Calculations on Sc3Tc [No. 194] with r2SCAN+rVV10, from the optical spectrum yield a plasma frequency ω_p of the free electrons of 3.22 eV.